First-principles data

* Cl interstitial at the interface between Si$_{0.75}$Ge$_{0.25}$ and the Si(110) substrate, at a coverage of 1.19 × 10¹⁴ atoms cm⁻²: r²SCAN (remark: the alloy is an ordered stand-in) E$_{rel}$ of an interstitial in bulk Si vs. the main interface site 0.10 eV, E(interstitial at interface) − E(main interface site) 0.00 eV, relative energy of an interstitial in the bulk of Si$_{0.75}$Ge$_{0.25}$ (main interface site as zero) 0.02 eV
* rhombohedral gallium oxide (0001)/BaMg$_2$P$_2$(0001): r2SCAN+rVV10 ideal work of separation 1.90 J/m2, shortest nearest-neighbor distance across the interface 1.99 Å, interface dipole potential 0.40 eV
* indium phosphide/CdS$_{1-x}$Te$_x$ (x = 0.0625) interface, (110) orientation, at the in-plane lattice constant of InP: HSE06 with spin–orbit coupling E$_v$(first layer) - E$_v$(second layer) 0.601 eV, calculated E$_g$(first layer) 1.384 eV, calculated E$_g$(second layer) 1.797 eV
* P-doped Sc$_3$Si$_5$(11$\bar{2}$0)/Si(001) interface (P on Si site), at a coverage of 1.12 × 10¹⁴ atoms cm⁻²: r²SCAN (remark: an idealized interface; this method failed its lab check) n-type Schottky barrier Φ$_{Bn}$ 0.12 eV, hole barrier height 0.65 eV
* NbB on Ge(111): r²SCAN interface energy E$_{int}$ 1.26 J/m2
* C2/m Nb2Se(001) on Pm-3m YB6(110): r2SCAN+rVV10 ideal work of separation 1.56 J/m2, shortest nearest-neighbor distance across the interface 2.10 Å, contact potential V$_c$ -1.89 eV
* SiO$_2$/Si(110):Ge_Si, interface site, abrupt model, at a coverage of 1.59 × 10¹⁴ atoms cm⁻²: HSE06 (remark: an idealized interface; this method failed its lab check) dopant segregation energy (interface minus Si bulk) -0.05 eV, upward shift of the SiO$_2$ band edges relative to silicon caused by the dopant -0.02 eV
* Si→P substitution at the TiN(111)∥4H-SiC(0001) interface, at a coverage of 3.05 × 10¹⁴ atoms cm⁻²: HSE06 (remark: the cell has a built-in field; a lone dopant may differ; an idealized interface; the same calculation in r2SCAN failed its lab check on Si and Ge) n-type Schottky barrier Φ$_{Bn}$ 0.42 eV, hole barrier height 2.71 eV
* tantalum(110)/lithium(110): r2SCAN+rVV10 ideal work of separation 2.04 J/m2, shortest nearest-neighbor distance across the interface 2.84 Å, contact potential V$_c$ 1.74 eV
* PdIn on β-Ga2O3(001): r2SCAN with HSE06 band edges (remark: this method failed its lab check) n-type Schottky barrier height 0.90 eV, p-type Schottky barrier height 3.29 eV
* amorphous SiO2/largely crystalline HfO2 with an oxide layer of 75% Ba and 25% Ta: r2SCAN with HSE06's opening (remark: a learned potential made the glass) calculated E$_g$(slab) 4.789 eV
* Bi$_3$Se$_4$(0001) on top of tin monoxide (001): r2SCAN+rVV10 with HSE06 band edges (remark: this method failed a lab check: a barrier's change between two metals on one substrate) n-type Schottky barrier height 0.09 eV, p-type Schottky barrier height 0.15 eV